Computed values

HSE06 ΔSCF on r2SCAN+rVV10 geometries gives a surface Al atom (bonded to 3 N, and to Cl of the adsorbate; level with the adsorbate-free surface's top heavy atom; Al-N 1.88 to 1.94 Å, Al-adsorbate Cl 2.33 Å; one of 2 alike) beside the adsorbed product of the step TiCl4 → TiCl3* + Cl* on bare AlN(101̄0) surface (at a coverage of 1.08/nm²) (remark: its lab check passed, but had no case like this; its calibration, in a metal, may not carry over; the product may have lower forms) an Al 2p3/2 core ionization energy (relative to the vacuum level of the surface with no adsorbate, calibrated using one experimental peak) of 78.76 eV.